Calculated properties

HSE06 predicts that Ca on Hf's site next to Zr on Hf's site in monoclinic HfO2 (P21/c) (charge -1, spin 1/2, about C1 symmetry, nucleus: O with 2 Hf at 2.04 to 2.12 Å, 1 O at 2.13 Å and 1 Ca at 2.36 Å, with the most spin) (remark: this charge is never the stable one) has an isotropic ¹⁷O hyperfine coupling a of -45.3 MHz, an axial ¹⁷O hyperfine coupling b (A∥ = a + 2b) of -98.3 MHz, a quadrupole coupling eQVzz/h of ¹⁷O of -10.8 MHz, a field-gradient asymmetry η of 0.27, a net spin on the atom (in its Voronoi cell) of 0.619 electrons and a net s spin on the atom (in its PAW sphere) of 0.010 electrons. PBEsol on HSE06 geometries predicts that the oxygen-lanthanum pair (Oᵢ–La_Al) in corundum (Al₂O₃) (charge +1, spin 1/2, about C1 symmetry, nucleus: O with 4 Al at 1.86 to 2.02 Å, 2.34 Å from the atom with the most spin) has an isotropic ¹⁷O hyperfine coupling a of -16.1 MHz, an axial ¹⁷O hyperfine coupling b (A∥ = a + 2b) of -17.9 MHz, a quadrupole coupling eQVzz/h of ¹⁷O of 1.50 MHz and a net spin on the atom (in its Voronoi cell) of 0.109 electrons.